Crystal, Symmetry, Case, Functional, "Shortest Mo-Mo distance (among the unstrained crystal's neighbours, at the highest stress) [Å]", "Longest Mo-Mo distance (among the unstrained crystal's neighbours, at the highest stress) [Å]"
molybdenum (Mo), Im-3m, "shear plane (001), shear direction [100], remaining stresses zero", r²SCAN, 2.56, 3.32